Computed values

compound  space group  system  functional  result
Hf3MoRu2  P4/mmm, #123  (110)-oriented surface, t_film = 9.1 Å  r2SCAN  average nearest-neighbor distance 2.735 Å; geometric slab thickness excluding atomic radii 6.922 Å; shortest interatomic distance d_min 2.664 Å
CrGaSe3  Cmc21  sheet, 2 layers  r2SCAN+rVV10  average nearest-neighbor distance 2.416 Å; thickness d from the bottommost to the topmost atom 16.74 Å; average interlayer spacing 9.643 Å
Mg2YAu  Cmcm, #63  (001)-oriented surface, t_film = 12.0 Å  r2SCAN  average nearest-neighbor distance 2.811 Å; geometric slab thickness excluding atomic radii 11.03 Å; shortest interatomic distance d_min 2.720 Å
YTaN2  P63/mmc, #194  (11-20)-oriented surface, t_film = 4.7 Å  r2SCAN  average nearest-neighbor distance 2.050 Å; geometric slab thickness excluding atomic radii 3.595 Å; shortest interatomic distance d_min 1.918 Å
Pt2Ni5  I4/mmm, #139  (001)-oriented surface, t_film = 12.0 Å  PBEsol  average nearest-neighbor distance 2.471 Å; geometric slab thickness excluding atomic radii 9.785 Å; shortest interatomic distance d_min 2.430 Å
Bi2InO4F  C2/m  (010) surface, 3.4 Å film  HSE06  average nearest-neighbor distance 2.077 Å; geometric slab thickness excluding atomic radii 2.291 Å; shortest interatomic distance d_min 2.037 Å
MnP-type PtGe  -  (110)-oriented surface, t_film = 6.2 Å  r2SCAN  average nearest-neighbor distance 2.433 Å; geometric slab thickness excluding atomic radii 5.766 Å; shortest interatomic distance d_min 2.403 Å
double perovskite LiLa2SbO6  -  (010)-oriented surface, t_film = 11.5 Å  HSE06  average nearest-neighbor distance 2.035 Å; geometric slab thickness excluding atomic radii 10.71 Å; shortest interatomic distance d_min 1.913 Å
V4AgS8  I-4m2  (001) surface, 9.6 Å film  r2SCAN  average nearest-neighbor distance 2.295 Å; geometric slab thickness excluding atomic radii 8.384 Å; shortest interatomic distance d_min 2.179 Å
LiCaSb  Pnma, #62  (001)-oriented surface, t_film = 4.1 Å  PBEsol  average nearest-neighbor distance 2.813 Å; geometric slab thickness excluding atomic radii 2.839 Å; shortest interatomic distance d_min 2.718 Å
Au8Ga2Sb  C2/m, #12  (110)-oriented surface, t_film = 7.5 Å  PBEsol  average nearest-neighbor distance 2.592 Å; geometric slab thickness excluding atomic radii 6.250 Å; shortest interatomic distance d_min 2.513 Å
Cd3Zn2S3Te2  I-4m2, #119  (100)-oriented surface, t_film = 8.4 Å  HSE06  average nearest-neighbor distance 2.474 Å; geometric slab thickness excluding atomic radii 7.372 Å; shortest interatomic distance d_min 2.295 Å
Ba2YO3F  P4/nmm, #129  (100)-oriented surface, t_film = 10.8 Å  HSE06  average nearest-neighbor distance 2.334 Å; geometric slab thickness excluding atomic radii 8.837 Å; shortest interatomic distance d_min 2.104 Å
CsRb4Br5  I4/mmm  (001) surface, 17.3 Å film  HSE06  average nearest-neighbor distance 3.459 Å; geometric slab thickness excluding atomic radii 14.13 Å; shortest interatomic distance d_min 3.412 Å
Pt3Au  Pmmm, #47  (110)-oriented surface, t_film = 4.6 Å  r2SCAN  average nearest-neighbor distance 2.706 Å; geometric slab thickness excluding atomic radii 2.649 Å; shortest interatomic distance d_min 2.648 Å
PrSn3  -  (111) film, thickness ≈ 8 Å, In substituted for the outermost Sn  PBEsol  average nearest-neighbor distance 3.174 Å; thickness d from the bottommost to the topmost atom 5.492 Å; distance from a substituent to the closest unsubstituted atom of the slab 3.294 Å
Ag2HgGeSSe3  Cm  (010) surface, 8.3 Å film  HSE06  average nearest-neighbor distance 2.392 Å; geometric slab thickness excluding atomic radii 8.407 Å; shortest interatomic distance d_min 2.243 Å
Mg8Bi  I4/mmm  (001) surface, 8.9 Å film  r2SCAN  average nearest-neighbor distance 3.148 Å; geometric slab thickness excluding atomic radii 6.834 Å; shortest interatomic distance d_min 3.121 Å
CsCaMnCl6  C2, #5  (100)-oriented surface, t_film = 3.5 Å  HSE06  average nearest-neighbor distance 2.440 Å; geometric slab thickness excluding atomic radii 2.990 Å; shortest interatomic distance d_min 2.191 Å
CoNi2Au3Sn6  C2/m  (100) surface, 6.3 Å film  r2SCAN  average nearest-neighbor distance 2.592 Å; geometric slab thickness excluding atomic radii 5.493 Å; shortest interatomic distance d_min 2.494 Å
CaPtSiGe2  I4mm, #107  (100)-oriented surface, t_film = 4.4 Å  r2SCAN  average nearest-neighbor distance 2.574 Å; geometric slab thickness excluding atomic radii 2.950 Å; shortest interatomic distance d_min 2.369 Å
ZrSnS2Te2  Pm, #6  sheet, layer count 3  r2SCAN+D3(BJ)  average nearest-neighbor distance 2.662 Å; thickness d from the bottommost to the topmost atom 16.21 Å; average interlayer spacing 6.470 Å
In2AsSb  P4/nmm, #129  (100)-oriented surface, t_film = 5.7 Å  PBEsol  average nearest-neighbor distance 2.822 Å; geometric slab thickness excluding atomic radii 3.751 Å; shortest interatomic distance d_min 2.685 Å
SnSi3CGe3  R3m  (11-20) surface, 7.6 Å film  r2SCAN  average nearest-neighbor distance 2.219 Å; geometric slab thickness excluding atomic radii 6.727 Å; shortest interatomic distance d_min 1.775 Å